Compound, Space group, System, Functional, Electron work function [eV]
TaCo2B2, I4/mmm, "(103)-oriented surface, without spin polarization", r2SCAN, 4.69